Calculated properties

Compound; Symmetry; Method; Result
Si2CN4; Aea2; WC; "theoretical widest DOS gap near the Fermi level E_F 4.361 eV; theoretical electronic gap between occupied and empty levels 4.361 eV"
CaYAgS3; P21/m; HSE06; theoretical minimum vertical band gap 2.031 eV